Simulation summary

Ag₂SnY₃ (space group Cmmm) was studied in r2SCAN, where its reflectance at 450 nm equals 43 %, its reflectance at 550 nm equals 49 %, its reflectance at 633 nm equals 48 % and its reflectance at 650 nm equals 48 %.
Zr2MnRu5B2 (space group P4/mbm) was studied in r2SCAN, where its Zr 4d PDOS at EF (states/eV/Zr atom) equals 0.37, its Mn 3d PDOS at EF (states/eV/Mn atom) equals 0.48, its Ru 4d PDOS at EF (states/eV/Ru atom) equals 0.55 and its B 2p PDOS at EF (states/eV/B atom) equals 0.14.
Within r2SCAN+rVV10, As₂MnSr₂ (space group Ibam) is found to have a ⟨q_Bader⟩(Sr) of 1.41 e, a ⟨q_Bader⟩(Mn) of 0.70 e and a ⟨q_Bader⟩(As) of -1.76 e.
Within r2SCAN+U, Fe₂Mo₂O₇(SeO₃)₂·H₂O (space group C2/c) is found to have a zz component of the Fe electric-field-gradient tensor in its principal axis system of -1.85 ×10²¹ V/m², a η of the EFG at Fe of 0.44, a zz component of the Mo electric-field-gradient tensor in its principal axis system of 10.9 ×10²¹ V/m², a η of the EFG at Mo of 0.92, an absolute value of eQV_zz/h at the molybdenum nucleus of 5.79 MHz and a highest ν_NQR(Mo) of 1.55 MHz.